When P substituting for Te in Sn2AsTe (R-3m) (1 in 7) is calculated with DFT (r2SCAN), the density of states within about 0.4 eV of the Fermi level is 0.442 states/eV per atom.
When the (010) surface of Y2CrMoCSi2 (Cm) (5.6 Å film) is calculated with r2SCAN+rVV10 (remark: doubtful: the run may have ended in a false, metastable or unconverged electronic or spin state), the density of states within about 0.2 eV of the Fermi level is 0.592 states/eV per atom, the spin polarisation near the Fermi level is 15.45 % and the largest spin moment on one atom is 2.767 μB.
When the (10-11) surface of YSi2 (P6/mmm) (10.4 Å film) is calculated with HISS, the calculated band gap is 0.00 eV. In experiments on bulk YSi2 (phase not stated), the band gap is 0 eV (metallic, no gap).
When Pd substituting for Si (site 1 of 2) in keatite (SiO2) (P43212) (1 in 12) is calculated with PBEsol+SOC, the net spin moment of the cell is 1.977 μB, the largest spin moment on one atom is 0.791 μB and the largest orbital moment on one atom, in size is 0.017 μB.